Computed values

MgPdAg4Au2 (Fmmm) by DFT (r2SCAN) -> volume 17.0 Å³/atom